With r²SCAN, we obtain for TmCu2In (space group Fm-3m) a reflectance dip wavelength of 440 nm and a R at the reflectance dip of 40 %.

With r²SCAN, we obtain for Co2Fe (space group I4/mmm, no. 139) a Fe 3d electron count per atom (filled states) of 6.7, an iron 3d band centre (filled states only, Fermi level at zero) of -3.28 eV, a Co 3d electron count per atom (filled states) of 7.7 and a cobalt 3d band centre (filled states only, Fermi level at zero) of -2.97 eV.

Calculations on La3Se2S (space group Immm, no. 71) with r²SCAN+rVV10 yield a calculated bandgap of 0.00 eV.

With r²SCAN, we obtain for Sn3Gd5O (space group I4/mcm, no. 140) a formation energy per atom of -1.40 eV per atom.

With r²SCAN+rVV10, we obtain for Cs2LiCdSb2 (space group Ibam) an unsigned quadrupole coupling constant (QCC) of Li of 0.066 MHz, a position of the highest-frequency peak in the lithium NQR spectrum of 0.036 MHz, an EFG tensor eigenvalue Vzz for Cd of -2.28 ×10²¹ V/m², a (Vxx − Vyy)/Vzz at the Cd site of 0.17, an EFG tensor eigenvalue Vzz for Sb of -8.03 ×10²¹ V/m² and a (Vxx − Vyy)/Vzz at the Sb site of 0.51.

With r²SCAN+U, we obtain for SnCrLaO6 (space group P-31c, no. 163) a density of states effective mass for electrons of 5.1 mₑ, an effective density of states in the conduction band at 300 K of 2.9e+20 cm⁻³, an energy separation to the next conduction band of the same spin of 0.00 eV, an energy of the opposite-spin conduction band minimum above the CBM of 1.06 eV, an effective mass of a hole (m*h) of 6.1 mₑ and a m*_DOS,h of 7.1 mₑ.

Calculations on K2B6H6 (space group Fm-3m) with HSE06 yield a calculated lowest direct bandgap of 6.02 eV and a calculated band gap with SOC of 6.02 eV.

Calculations on IrRuTi2 (space group P4/mmm, no. 123) with r²SCAN yield a C11 of 364 GPa, a C12 of 180 GPa, a C13 of 184 GPa, a C33 of 311 GPa, a C44 of 96.3 GPa and a C66 of 133 GPa.